Calculated properties

| compound | case | theory | remark | maximum cross-section σ$_{max}$ of the 1st of 4 O K-edge absorption peaks [Mb] | σ$_{abs}$ at O K-edge peak 2 of 4 [Mb] | O K-edge XAS peak height (absolute cross section, 3rd of 4 peaks) [Mb] | maximum cross-section of the 4th of 4 peaks in the O K-edge absorption spectrum [Mb] |
|---|---|---|---|---|---|---|---|
| amorphous mixed oxide of indium, gallium and zinc in the atomic proportions 2:3:1 | O atom (neighbours Ga at 1.83 Å (which has 4 O), Ga at 1.92 Å (5 O), In at 2.40 Å (6 O)), quenched sample no. 4, free of defects, convolved with a 1 eV broadening function, energies calibrated on the observed peak of ZnO | r2SCAN with half a core hole | not checked against measurements; a learned potential made the glass | 0.99 | 1.01 | 0.87 | 0.44 |